Computed values

According to r2SCAN+rVV10, Cs<sub>8</sub>HBr<sub>4</sub>Cl<sub>3</sub> (R-3m) has a mean Bader basin volume (Cs) of 41.1 Å³, a mean Bader basin volume (H) of 26.1 Å³, a mean Bader basin volume (Br) of 48.0 Å³ and a mean Bader basin volume (Cl) of 39.5 Å³. At the r2SCAN meta-GGA level, WFe<sub>3</sub> (P4/mmm) shows a states at the Fermi level per eV per atom of its element (W 5d) of 0.64 and a states at the Fermi level per eV per atom of its element (Fe 3d) of 0.37.